Crystal & Symmetry & System & Functional & Result \\
\hline
orthorhombic ThAuAl2 & Cmcm, No. 63 & (131) face & the study of adsorption in HSE06+D4 (starting from r²SCAN's structures) & COOH adsorption energy (HSE06+D4) -2.30 eV; HSE06+D4 adsorption energy difference (COOH minus HCOO) 1.09 eV; HCOO adsorption energy (HSE06+D4) -3.40 eV \\
cubic Ni7Zn6Ge2 & Fd-3m, No. 227 & (110) face & the study of adsorption in HSE06+D4 (starting from r²SCAN's structures) & COOH adsorption energy (HSE06+D4) -1.65 eV; HSE06+D4 adsorption energy difference (COOH minus HCOO) 0.43 eV; HCOO adsorption energy (HSE06+D4) -2.08 eV \\
LaCu2Ge2 & I4/mmm & (103) surface & the study of adsorption in HSE06+D4 (starting from r²SCAN's structures) & COOH adsorption energy (HSE06+D4) -1.52 eV; HCOO adsorption energy (HSE06+D4) -2.67 eV; HSE06+D4 adsorption energy difference (COOH minus HCOO) 1.146 eV \\
orthorhombic LiNiCu2 & Cmmm, No. 65 & (021) face, slab: large & the study of adsorption in HSE06+D4 (starting from r²SCAN's structures) & COOH adsorption energy (HSE06+D4) -2.37 eV; HCOO adsorption energy (HSE06+D4) -2.64 eV; HSE06+D4 adsorption energy difference (COOH minus HCOO) 0.277 eV \\
rhombohedral Cu3Si2 & R-3m, No. 166 & (01-15) face & the study of adsorption in HSE06+D4 (starting from r²SCAN's structures) & COOH adsorption energy (HSE06+D4) -0.84 eV; HSE06+D4 adsorption energy difference (COOH minus HCOO) 0.99 eV; HCOO adsorption energy (HSE06+D4) -1.83 eV \\
orthorhombic Sr3Cu4Ge4 & Immm, No. 71 & (114) face & the study of adsorption in HSE06+D4 (starting from r²SCAN's structures) & COOH adsorption energy (HSE06+D4) -1.65 eV; HSE06+D4 adsorption energy difference (COOH minus HCOO) 1.12 eV; HCOO adsorption energy (HSE06+D4) -2.77 eV \\
tetragonal Na2AgSn2 & I4_1/amd, No. 141 & (001) face & the study of adsorption in HSE06+D4 (starting from r²SCAN+rVV10's structures) & COOH adsorption energy (HSE06+D4) -0.53 eV \\
LaAg2Al3 & P6/mmm & (10-10) surface & the study of adsorption in HSE06+D4 (starting from r²SCAN's structures) & COOH adsorption energy (HSE06+D4) -2.12 eV; HCOO adsorption energy (HSE06+D4) -3.31 eV; HSE06+D4 adsorption energy difference (COOH minus HCOO) 1.189 eV \\
tetragonal DyNi2P2 & I4/mmm, No. 139 & (103) face & the study of adsorption in HSE06+D4 (starting from r²SCAN's structures) & COOH adsorption energy (HSE06+D4) -1.65 eV; HSE06+D4 adsorption energy difference (COOH minus HCOO) 1.18 eV; HCOO adsorption energy (HSE06+D4) -2.83 eV \\
monoclinic Zr2NiP & P2_1/m, No. 11 & (10-1) face & the study of adsorption in HSE06+D4 (starting from r²SCAN's structures) & COOH adsorption energy (HSE06+D4) -3.01 eV; HSE06+D4 adsorption energy difference (COOH minus HCOO) 1.22 eV; HCOO adsorption energy (HSE06+D4) -4.23 eV \\